Computed values

## SnSi3O8 (space group Cmmm)
DFT-PBE results
calculated band gap: 3.10 eV

## Sn2BiNbO6, nanosheet, biaxial in-plane strain ε = +1.6%
hybrid DFT (HSE06) results
calculated band gap: 3.72 eV

## CsOs2O6 (space group Fd-3m), +3% uniaxial strain along [001]
SevenNet-0 (machine-learned potential) results
volume: 15.3 Å³/atom

## Li4CaN2 (space group I41/amd), -1.2% biaxial strain in the (001) plane
DFT-PBEsol results
volume: 12.4 Å³/atom

## KI (space group Pm-3m)
HSE06@PBE results
calculated smallest direct gap: 4.520 eV
experiment: KI (Fm-3m): band gap = 6.3 eV (direct)

## NaLi3H4 (space group Pmmm), +1.5% equibiaxial strain in (100), other strain components zero
DFT (LDA) results
calculated band gap: 2.91 eV

## SnC (space group P6_3mc)
revTPSS results
volume: 16.2 Å³/atom

## InGa3Se3S (space group P3m1), [0001] axis strained uniaxially by +0.5%
PBE+D3(BJ) results
lattice constant a: 3.792 Å
lattice constant c: 16.13 Å
density: 4.902 g/cm³
mean distance to the nearest neighbour: 2.482 Å
shortest distance from Ga to its first shell of neighbours: 2.447 Å
longest distance from Ga to its first shell of neighbours: 2.627 Å